Calculated properties

transition-state theory on rev-vdW-DF2//r2SCAN+rVV10 (no better than guessing on published processes) run on bare Cu(111) versus methylated amorphous SiO2 (a model of SiOCH), with 2.8 Si-CH3 and 1.4 OH per nm², initial uptake of pentakis(dimethylamido)tantalum after the inhibitor acetylacetone (enol) (100 Pa; a full layer wherever it stays), precursor at 10 Pa (remark: this method missed its lab check on sticking probabilities; first steps on ideal surfaces, not a film's selectivity; one patch of a glass that a learned potential made; the slab may have a lower form; this approach missed its lab check on selectivity; uptake on Cu(111) may be too high) finished: log10 of the Cu(111)/SiOCH uptake rate ratio at 150 °C = -0.9, log10 of the Cu(111)/SiOCH uptake rate ratio at 250 °C = -1.8, log10 of the Cu(111)/SiOCH uptake rate ratio at 350 °C = -2.2